Crystal	Case	Method	Remark	log10 of the equilibrium fractional coverage by the intact molecule at 250 °C, ignoring reactions
a-HfO$_{2}$ slab with 6.7 surface OH per nm²	HfCl4 adsorbed on a full inhibitor layer of acetylacetone (enol) (bound by Hacac + OH* → C5H7O2* + H2O; 3.3 per nm²), 10 Pa gas pressure, 1.19 nm² cell	transition-state theory on r2SCAN+rVV10	not checked against measurements; one patch of a glass that a learned potential made; the adsorbed precursor has a lower state, perhaps behind a barrier; with estimated vibrations	-8.5